Q: What does r2SCAN+rVV10 with HSE06 band edges give for a Ti interstitial (Ti_i) in CdMg3Te4 in P-43m (atomically ordered alloy) (remark: a lower state may be missing)?
A: The zero-phonon line for electron capture in charge state +2 is 1.48 eV, the reorganisation energy λ for electron capture by a centre of charge +2 is 0.23 eV, the average phonon energy for electron capture in charge state +2 is 25 meV, the S (Huang–Rhys, lower bound) for e⁻ capture at q = +2 is 9.2, the classical barrier height E_b for radiationless electron capture at defect charge +2 is 1.71 eV and the photoluminescence linewidth at 300 K for recombination of a conduction-band electron with the defect in charge state +2 is 0.27 eV.

Task: estimate the LC-ωPBE-D3(BJ)/SMD//B3LYP-D4 result for the aqueous cleavage of the Si-N bond of Si(NH2)3-NH2 (a cluster model of silicon nitride) by water (no further explicit waters, etchant at 1 mol/L, associative path) (remark: this method missed its lab check; ωB97M-V's Si-N barriers are far below those from measured etch rates).
Answer: activation free energy at 25 °C (largest rise from the reactants or any earlier minimum) 99.3 kJ/mol and decadic logarithm of the Eyring–Polanyi rate per bond in s⁻¹ at 25 °C in neat water -4.6

Q: What does HSE06 on r2SCAN geometries give for an O atom (bonded to 1 In and 2 Ga; to 2 In and 2 Ga without the defect; 2.35 Å from the defect) at an O vacancy (charge +2; the missing O was bonded to 1 In and 2 Ga; nearest metals Ga at 1.9 Å, Ga at 2.1 Å, In at 2.1 Å, In at 3.3 Å and Ga at 3.5 Å) in amorphous In-Ga-Zn oxide (In:Ga:Zn = 3:2:1) (remark: such values missed their lab check; a learned potential made the glass; includes a lasting rearrangement of the glass)?
A: The nuclear quadrupole coupling constant C_Q of ¹⁷O is 5.00 MHz.

Task: estimate the PBEsol result for C diffusion along the Σ7 (0001) twist grain boundary in hcp Ru (remark: the same calculation in r2SCAN missed its lab check).
Answer: activation energy for migration of interstitial C along [3-1-20] 2.04 eV and activation energy for migration of interstitial C along [-15-40] 2.04 eV

Q: What does r2SCAN+rVV10 give for the reaction (O)2ZrCl2* + H2O → (O)2ZrCl(OH)* + HCl (co-reactant's ligand exchange; following O-H* + ZrCl4 → O-ZrCl3* + HCl and then O-H* + O-ZrCl3* → (O)2ZrCl2* + HCl; the grafted Zr is bonded to two O and one OH of the surface) on a-SiO2 (4.1 OH/nm²) (cell area 1.45 nm²) (remark: one patch of a glass that a learned potential made)?
A: The Zr–O interatomic distance for the new bond in the product structure is 1.94 Å and the H–O interatomic distance for the new bond in the product structure is 0.97 Å.

Task: estimate the DD-r2SCAN result for a substitutional Fe impurity at the La site (FeLa) in hexagonal La2O3 in P-3m1 (net spin moment: 6 μB for charge +1, 5 μB for charge 0) (remark: such values missed their lab check).
Answer: classical (Franck-Condon) emission energy for radiative electron capture at charge +1 3.61 eV and vertical excitation energy from the defect level to the CBM, initial charge state 0 5.86 eV

Task: estimate the r2SCAN result for a Ga atom (bonded to 4 O; to 5 O without the defect; 2.29 Å from the defect) at an O vacancy (charge 0; the missing O was bonded to 3 Ga; nearest metals Ga at 1.4 Å, Ga at 1.6 Å, Ga at 2.3 Å, Ga at 3.1 Å and Ga at 3.6 Å) in amorphous-phase Ga2O3 (remark: such values missed their lab check; a learned potential made the glass).
Answer: C_Q (e²qQ/h) of ⁷¹Ga 19.2 MHz and quadrupolar asymmetry 0.52

Task: estimate the RPBE//r2SCAN+rVV10 result for a neutral N atom on Si's site in hydrogen-terminated Si(001)-2×1 surface, in-plane strain +1.5% (positive = tensile) (2.44 nm² supercell) (remark: r2SCAN+rVV10 missed its lab check; includes a rearrangement of the surface).
Answer: segregation energy from layer 9 to the surface layer, negative if favorable -0.90 eV, E_seg, 9th → 3rd layer, between dimer rows (negative if favorable) 0.23 eV, ΔE_seg (L9 → L3, sub-dimer-row site), <0 favourable -0.52 eV, E_seg, 9th → 4th layer, between dimer rows (negative if favorable) 0.18 eV, E_seg, 9th → 4th layer, under a dimer row (negative if favorable) -0.24 eV and layer-9-to-layer-6 segregation energy, negative values favour segregation 0.01 eV

Task: estimate the RPBE on rescaled r2SCAN geometries result for a free-standing [100] NW (diameter 0.43 nm) of TaN in Fm-3m (Ta3N3 per period, 6 atoms in total).
Answer: g(E_F), electronic density of states per atom at the Fermi level 0.816 states/(eV atom)

Task: estimate the RPBE//r2SCAN+rVV10 result for the reaction Zr(acnac)* + F* + Hacnac(g) → Zr(acnac)2* + HF(g) (acnac = 4-iminopent-2-en-2-olate) at the added Zr atom (originally bonded to 6 F) on β-ZrF4(100) with one added ZrF4 unit (1.54 nm² cell) (remark: not checked against measurements).
Answer: ligand uptake energy (negative = exothermic) 0.15 eV

Task: estimate the RPBE//rev-vdW-DF2 result for the reaction Ir(chd)* + O* → Ir* + cyclo[CH(O)CHCH2CH2CHCH]* on Ir(100) (chd: 1,3-cyclohexadiene) (remark: the saddle is only one stage's, and another may be higher; DFT didn't follow the whole path).
Answer: activation energy relative to the separately adsorbed reactants 2.51 eV

Q: What does rev-vdW-DF2 give for Mo(CH2CHCHCH2)(CH2CHCCH2)* dissociation into Mo(CH2CHCHCH2)* and CH2CHCCH2* on Mo(110)?
A: The Mo-C separation at the saddle point for the dissociating bond is 2.54 Å, the ν_imag of the transition state (magnitude, slab frozen) is 224 cm^-1, the Bader charge on the adsorbate in the transition state (net) is -2.17 e and the ZPE correction to the forward barrier is -0.03 eV.